Calculations on Sn3Pb2SeTe4 (space group C2/m) with optB88-vdW (remark: doubtful: it includes the strain energy of another functional's geometry) yield an energy of mixing from Pb5SeTe4 and Sn5SeTe4 in the C2/m structure of 2.381 meV/atom.